DFT results

According to r²SCAN, substitutional zinc on the copper site (Zn_Cu) in Zr2CuS4 (space group I41/amd, tetragonal) (on 1 of 4 sublattice sites) has a substitution energy of -0.15 eV.